Calculated properties

spinel LiO4Ti2 by PBEsol → theoretical band gap 0.00 eV
chalcopyrite CuSe2Tl, on the r2SCAN structure by PBEsol-1/2 → theoretical band gap 0.00 eV